Simulation summary

unmodified rhenium (0001), ordered monolayer of the amine C10H6F17N (R-NH2 → RNH2*, R = 1H,1H,2H,2H-perfluorodecyl), 2.54 molecules per nm², 1 per cell by optB88-vdW on rev-vdW-DF2 geometries (remark: not checked against measurements; noisy by about 0.05 eV) => work function of the uncoated surface 5.25 eV